First-principles data

wurtzite AlN with Gd on 33.3% of the cation sites, (0001) film at +3% biaxial strain, one quasi-random Al32Gd16N48 cell / r2SCAN+rVV10 (remark: not checked against measurements) / static relative permittivity εr normal to c at constant strain: 11.62 / εzz (static, z ∥ c) at constant strain: 15.15
wurtzite AlN co-doped with Mg (12.5% of cation sites) and Mo (4.17% of cation sites), fully relaxed Al40Mg6Mo2N48 supercell, one special quasi-random structure / DFT-LDA / static relative permittivity εr normal to c at constant strain: 9.24 / εzz (static, z ∥ c) at constant strain: 12.02
wurtzite AlN doped with Hf (18.8% of cation sites), charge-compensated by cation vacancies (6.25% of cation sites), fully relaxed Al36Hf9N48 supercell, one special quasi-random structure / r²SCAN / static relative permittivity εr normal to c at constant strain: 8.97 / εzz (static, z ∥ c) at constant strain: 15.74
wurtzite-type GaN with lutetium substituted on 16.7% of the cation sites, fully relaxed Ga40Lu8N48 supercell, one special quasi-random structure / GGA-PBEsol (remark: not checked against measurements) / static relative permittivity εr normal to c at constant strain: 10.64 / εzz (static, z ∥ c) at constant strain: 12.34
wurtzite GaN co-doped with Zn (12.5% of cation sites) and Mo (4.17% of cation sites), fully relaxed Ga40Zn6Mo2N48 supercell, one special quasi-random structure / HSE (remark: not checked against measurements) / static relative permittivity εr normal to c at constant strain: 10.77 / εzz (static, z ∥ c) at constant strain: 12.98
wurtzite-type Al0.75Sc0.25N with lanthanum substituted on 8.33% of the cation sites, (0001) film, -1% biaxial strain, one Al32Sc12La4N48 SQS / r²SCAN (remark: not checked against measurements) / static relative permittivity εr normal to c at constant strain: 10.75 / εzz (static, z ∥ c) at constant strain: 14.31
wurtzite-type AlN with neodymium substituted on 33.3% of the cation sites, fully relaxed Al32Nd16N48 supercell, one special quasi-random structure / GGA-PBEsol / static relative permittivity εr normal to c at constant strain: 13.14 / εzz (static, z ∥ c) at constant strain: 15.88
wurtzite AlN co-doped with Mg (8.33% of cation sites) and Zr (8.33% of cation sites), (0001) film, +1% biaxial strain, one Al40Mg4Zr4N48 SQS / DFT-LDA (remark: not checked against measurements) / static relative permittivity εr normal to c at constant strain: 9.09 / εzz (static, z ∥ c) at constant strain: 12.11
hexagonal wurtzite Al0.75Sc0.25N with a cation-site Zn fraction of 2.08% and an anion-site O fraction of 2.08%, fully relaxed Al35Sc12ZnN47O supercell, one special quasi-random structure / HSE / static relative permittivity εr normal to c at constant strain: 8.96 / εzz (static, z ∥ c) at constant strain: 11.84
wurtzite-type AlN with dysprosium substituted on 33.3% of the cation sites, fully relaxed Al32Dy16N48 supercell, one special quasi-random structure / DFT-LDA / static relative permittivity εr normal to c at constant strain: 10.60 / εzz (static, z ∥ c) at constant strain: 13.67
wurtzite-type Ga0.75Sc0.25N with lanthanum substituted on 16.7% of the cation sites, fully relaxed Ga28Sc12La8N48 supercell, one special quasi-random structure / r²SCAN (remark: not checked against measurements) / static relative permittivity εr normal to c at constant strain: 13.91 / εzz (static, z ∥ c) at constant strain: 17.13
wurtzite AlN co-doped with Ca (16.7% of cation sites) and Ti (16.7% of cation sites), (0001) film, +2% biaxial strain, one Al32Ca8Ti8N48 SQS / DFT-LDA (remark: not checked against measurements) / static relative permittivity εr normal to c at constant strain: 11.01 / εzz (static, z ∥ c) at constant strain: 13.78
wurtzite GaN co-doped with Zn (16.7% of cation sites) and Si (16.7% of cation sites), fully relaxed Ga32Zn8Si8N48 supercell, one special quasi-random structure / DFT-LDA (remark: not checked against measurements) / static relative permittivity εr normal to c at constant strain: 10.15 / εzz (static, z ∥ c) at constant strain: 11.10
wurtzite AlN with Ca on 12.5% of the cation sites and Sn on 12.5% of the cation sites, stress-free, one quasi-random Al36Ca6Sn6N48 cell / GGA-PBEsol / static relative permittivity εr normal to c at constant strain: 9.72 / εzz (static, z ∥ c) at constant strain: 11.35
wurtzite-type GaN with lanthanum substituted on 8.33% of the cation sites, (0001) film, +2% biaxial strain, one Ga44La4N48 SQS / DFT-LDA (remark: not checked against measurements) / static relative permittivity εr normal to c at constant strain: 12.03 / εzz (static, z ∥ c) at constant strain: 13.03
wurtzite-type AlN with lanthanum substituted on 16.7% of the cation sites, fully relaxed Al40La8N48 supercell, one special quasi-random structure / r2SCAN+rVV10 / static relative permittivity εr normal to c at constant strain: 11.21 / εzz (static, z ∥ c) at constant strain: 13.11